Formula; System; Functional; ν_⊥(C) (lower of two modes perpendicular to the path, fixed host) [1/cm]; C vibrational frequency (higher of two transverse modes, frozen lattice) [1/cm]
the transition state for diffusion of C into the Si/Ti-terminated Ti5Si3(0001) surface; 2.1 C atoms/nm², between its most stable site up to 2.15 Å deep and that 2.15 to 4.3 Å deep; rev-vdW-DF2; 466; 771